crystal & case & theory & remark & ε(+3/+2) − E$_{VBM}$ (orthorhombic HfO$_2$) [eV] \\
\hline
O vacancy with 2 N in place of 2 O beside it near the interface of orthorhombic HfO2(100) on amorphous SiO2 & orthorhombic HfO$_2$ side, distance to interface 1 = 0.3 Å & TASK & one site in one model; a metastable level in HSE06; includes a wider rearrangement of the stack; the same calculation in HSE06 missed its lab check & 1.36 \\